Calculated properties

Formula	Space group	System	Method	Remark	Result
BN	-	recoiling B atom, hexagonal BN structure, bonded to 3 N, 192-atom cell at 0 K, at r2SCAN+rVV10's lattice, kicked about 3° off [10-10], 59° from pointing at a bonded neighbour, on a line that passes 0.1 Å from the N atom 2.9 Å ahead, one trajectory after a recoil of 67.5 eV	r2SCAN	not checked against measurements	potential energy over the perfect crystal's (at the trajectory's highest frame) 47.14 eV
amorphous Ga-Zn oxide (Ga:Zn = 1:1)	-	Ga atom (bonded to 4 O; to 5 O without the defect; 2.09 Å from the defect) at an O vacancy (charge +2; the missing O was bonded to 2 Ga and 1 Zn; nearest metals Ga at 2.0 Å, Ga at 2.1 Å, Zn at 2.1 Å, Ga at 2.2 Å and Ga at 3.2 Å)	r2SCAN	such values missed their lab check; a learned potential made the glass; includes a lasting rearrangement of the glass	quadrupole coupling C_Q of ⁷¹Ga -16.7 MHz; field-gradient asymmetry η 0.84
Be-doped polar orthorhombic HfO2 (Pca2₁) with Be on 3.12% of cation sites and charge-compensating vacancies on 1.56% of O sites	-	(001) film at 0% biaxial strain, one quasi-random Hf31BeO63 cell, uniform polarization reversal with the polar and spacer layers swapping roles	HSE06 on r2SCAN+rVV10 geometries	-	computed band gap (at the transition state) 5.57 eV
MFM capacitor at V = 0 (film: Pca21 Hf0.5Zr0.5O2 (001), both electrodes: Mo (110))	-	8 cation planes thick, ordered alloy, bcc Mo strained to fit the film, single domain, polarization counted from cubic fluorite, with Ge in place of all the outermost cations at its top interface	RPBE on r2SCAN+rVV10 geometries	not checked against measurements; an interface reacted	difference between the polarities in the two interfaces' mean electron barrier (polarized up minus down) -0.74 eV; energy difference between the polarities (polarized up minus down) -0.18 J/m²
excess Be atom in non-crystalline MoN	-	relaxed from the largest voids, mean over sites	RPBE on r2SCAN geometries	the same calculation in r2SCAN missed its lab check; a learned potential made the glass; an estimate, as the glass settled further at some sites; single hops understate the barrier to diffusion	solution energy at the easiest hop's saddle (against bulk Be) 0.29 eV
amorphous gallium zinc oxide with an atomic Ga:Zn ratio of 2:1	-	O atom (bonded to 2 Ga and 1 Zn; 3.53 Å from the defect) at interstitial H (charge -1; as a hydroxyl; nearest metals Ga at 2.4 Å, Zn at 2.4 Å, Zn at 2.5 Å, Ga at 3.0 Å and Ga at 3.4 Å)	LAK on r2SCAN geometries	such values missed their lab check; a learned potential made the glass; metals trap two of the electrons; includes a lasting rearrangement of the glass	quadrupole coupling C_Q of ¹⁷O 5.84 MHz
amorphous SiO2 surface with an F coverage of 4.1 nm⁻²	-	etch step (*O)SiF3 + CF3(g) → *O• + SiF3(CF3)(g) (CF3• breaking the last Si-O back bond, from the Si side; once the site has reacted with 2 HF), at a site where one Si atom starts bonded to F at 1.56, F at 1.57, F at 1.57, O at 1.60 Å, 1.45 nm² cell	rev-vdW-DF2//r2SCAN+rVV10	r2SCAN+rVV10 missed its lab check on barriers; a lower path may exist; one patch of a glass that a learned potential made; one site of one small amorphous model; semilocal DFT tends to lower or remove radicals' barriers; the surface is metastable, as it has a lower form	activation barrier (from the adsorbed state) 2.69 eV; transition-state energy (relative to the separated reactants) 2.54 eV
Rh (rhodium)	Fm-3m	Mn–Mn solute pair (both atoms on Rh lattice sites), 108-site supercell	r2SCAN	this method missed its lab check on indium's pairs in Cu and Ag; this functional magnetizes the host in some of these cells, perhaps spuriously	binding energy (of the most stable configuration found, positive if they attract) -0.002 eV
amorphous SiOₓ with x = 1.5 (modelled as Si44O66)	-	reaction Si-O + NH3 → Si-NH2 + H-O of one molecule with one Si-O bond, at one 1.62 Å bond picked as typical, with the attacked Si bonded to 3 O and 1 Si, and the leaving O to 2 Si at an angle of 150° to the bond	PBE0-D3(BJ) on r2SCAN+rVV10 geometries	the glass is a bond-switching model	computed gap of the cell at Γ (before the molecule comes) 4.65 eV; computed gap of the cell at Γ (with the molecule beside it, before it reacts) 4.67 eV; computed gap of the cell at Γ (at the transition state) 4.70 eV; computed gap of the cell at Γ (in the product) 4.70 eV
aqueous conversion of [La(C2O4)(OH)(H2O)5] (distorted dodecahedral, singlet, ligand bound by 2 carboxyl O) to [La(C2O4)(OH)(H2O)3] (trigonal prismatic, singlet, ligand bound by 2 carboxyl O)	-	balanced by liquid water; ligand, in any protonation state: oxalate	r2SCAN-D4/SMD//B3LYP-D4 with no outer waters	not checked against measurements	standard Gibbs energy change at 25 °C -4.0 kJ/mol
amorphous multicomponent oxide with In, Ga and Zn cations in a mole ratio of 3:1:1	-	Ga atom (neighbours O at 1.89, 1.95, 2.04, 2.05, 2.08 and 2.22 Å; nearest metal Ga at 2.89 Å; 6.03 Å from the defect) at an O vacancy holding one H (charge 0; as H on metal; the missing O was bonded to 2 In and 2 Zn; nearest metals Zn at 1.9 Å, In at 2.3 Å, In at 2.3 Å, Zn at 2.5 Å and Zn at 3.1 Å)	HSE06 on r2SCAN geometries	a learned potential made the glass; it may ionize in a larger cell; this form is never the stable one in HSE06	net s spin on the atom (in its PAW sphere) 0.008 electrons; net p spin on the atom (in its PAW sphere) 0.005 electrons; net d spin on the atom (in its PAW sphere) 0.001 electrons
amorphous indium zinc oxide with an atomic In:Zn ratio of 1:5	-	In atom (with a share of the trapped electrons; neighbours O at 2.13, 2.14 and 2.15 Å; nearest metal Zn at 2.50 Å; 3.14 Å from the defect) at interstitial H (charge -1; as a hydroxyl; nearest metals Zn at 2.5 Å, Zn at 2.6 Å, Zn at 2.6 Å, Zn at 2.7 Å and In at 2.7 Å)	r2SCAN	a learned potential made the glass; it may ionize in a larger cell; metals trap two of the electrons, and in HSE06 such forms are almost never as stable as charge +1; includes a lasting rearrangement of the glass	gain of s electrons in the atom's sphere (relative to the same atom without the defect) 0.21
Ti	P63/mmc	He migration by the interstitial mechanism	PBEsol on rescaled r2SCAN geometries	not checked against measurements	migration barrier for diffusion within the (001) plane (without zero-point energy) 0.34 eV; migration barrier for diffusion within the (001) plane (with zero-point energy from r2SCAN) 0.28 eV
Al/V(110) (single adatom)	-	-	PBEsol	the same calculation in r2SCAN+rVV10 missed its lab check on metal adatoms	adsorption energy from the free atom (negative if bound) -3.801 eV
V_O near the orthorhombic Hf0.5Zr0.5O2(100)/amorphous Al2O3 interface	-	5.9 Å into the orthorhombic Hf0.5Zr0.5O2 from interface 1, at a site bonded to 1 Hf + 2 Zr	HSE06	one site in one model; shallow levels aren't counted; the defect moves or rebonds away from this site	stable charge with the Fermi level at the VBM of orthorhombic Hf0.5Zr0.5O2 2 e; stable charge with the Fermi level at the CBM of orthorhombic Hf0.5Zr0.5O2 -2 e
Al(C2H5)2Br* → Al(C2H5)Br* + C2H5* step on Al-terminated D0₂₃ ZrAl3(110)	-	-	harmonic transition-state theory on r2SCAN+rVV10//rev-vdW-DF2	the same calculation in rev-vdW-DF2 missed its lab check on barriers; no saddle, as the path falls straight to the products	log10 of the forward rate constant in s⁻¹ (200 °C) 11.7; log10 of the forward rate constant in s⁻¹ (300 °C) 11.8; log10 of the forward rate constant in s⁻¹ (400 °C) 11.9; log10 of the backward rate constant in s⁻¹ (300 °C, per site at unit coverages) 10.8; log10 of the reaction probability per collision from the gas (300 °C) 0.0
Cu2Al3	P-3m1	freestanding (0001) thin film (t = 0.5 nm), 5 atomic layers, both faces Al-terminated and cut 0.95 Å above the next Cu layer	RPBE on rescaled r2SCAN geometries	this method missed its lab check on elements' work functions	work function 4.27 eV
MgO (magnesium oxide)	Fm-3m	Pd_Mg, net spin 2 μB at charge 0 and 1 μB at charge -1	HSE06	-	transition level above valence band (0/-1) 4.25 eV; transition level below conduction band (0/-1) 2.29 eV
post-reactive complex in the gas-phase reaction of InCl2F with HCl to give InCl3 and HF	-	singlet	r2SCAN-D4//ωB97X-D3(BJ)	not checked against measurements	enthalpy at 298 K relative to the separated reactants -94.8 kJ/mol
metal-ferroelectric-metal stack of (001)-oriented P4mm PbZr0.5Ti0.5O3 and Pt(001) electrodes at zero bias	-	16 cation planes thick, ending in (Zr,Ti)O2 below and PbO above, ordered alloy, fcc Pt strained to fit the film, abrupt single-domain model, at the bottom electrode	RPBE on r2SCAN+rVV10 geometries	the same calculation in r2SCAN+rVV10 missed its lab check; includes any change in the interface's bonding	change in the electron barrier on polarization switching (pointing away from the electrode minus toward it) 0.52 eV
tetragonal (P42/nmc) HfO2:Ho with Ho at a cation-site fraction of 12.5% and compensating V_O at an O-site fraction of 3.12%	-	stress-free, one quasi-random Hf28Ho4O62 cell	HSE06	not checked against measurements; the tetragonal cell is distorted, and is tetragonal only on average; 4f levels left out	computed band gap (counting any defect levels) 5.97 eV
β-ZrF4(100) surface	-	reaction Zr* + 4 F* + 2 PEt3(g) → Zr vacancy + ZrF4(PEt3)2(g) at a top Zr atom (originally bonded to 6 F), 1.54 nm² cell	rev-vdW-DF2//r2SCAN+rVV10	not checked against measurements	overall reaction energy per atom removed 0.98 eV
amorphous multicomponent oxide with In, Ga and Zn cations in a mole ratio of 10:1:1	-	O atom (bonded to 3 In and 1 Ga; 3.02 Å from the defect) at interstitial H (charge +1; as a hydroxyl; nearest metals In at 2.6 Å, Ga at 2.7 Å, In at 2.7 Å, In at 3.3 Å and In at 3.4 Å)	r2SCAN	not checked against measurements; a learned potential made the glass; includes a lasting rearrangement of the glass; without the cell's charged background, about 0.2 eV higher per unit of positive charge; with the core hole its sign may differ	initial-state O 1s binding-energy shift (relative to its element's mean in the defect-free film) 0.56 eV; initial-state O 1s binding-energy shift (relative to the same atom without the defect) 0.42 eV
free-standing (0001) film of hexagonal La2O3, space group P-3m1, 4 cation layers thick	-	indexed on a 3.9 × 3.9 × 6.1 Å cell, 2×2 cell, with 1 H2O taken up on each face per 53 Å² cell	LDA on r2SCAN+rVV10 geometries	the same calculation in r2SCAN+rVV10 missed its lab check; it may have no barrier to the lower form; only metastable	surface energy (mean of both faces, relative to the crystal and free H2O at 0 K) 0.61 J/m2; energy change from the bare film (per H2O taken up, negative if favorable) -1.193 eV